Simulation summary

[r²SCAN] hexagonal BaCoSbH2 (P6_3/mmc, hexagonal): net magnetic moment = 0.00 μB/atom
[HSE06] BaSb2O6 (P-31m): calculated band gap = 4.83 eV
[HSE06] monoclinic Cu2Mn3O8 (C2/m, monoclinic): formation energy = -1.35 eV/atom
[r²SCAN] (110)-oriented tetragonal CaAg9Al2 surface (I4_1/amd, tetragonal), terminated at a different atomic plane: surface energy = 0.94 J/m2